Computed values

Pnma Sr2Sn(100) on P63mc ZnO(10-10) by r2SCAN+rVV10 => work of separation 1.57 J/m², shortest distance across 2.39 Å, interface dipole -2.08 eV
monoclinic ScNbO4(110)/cubic BN(110) by r2SCAN+rVV10 => work of separation 1.78 J/m², shortest distance across 1.48 Å, interface dipole -1.73 eV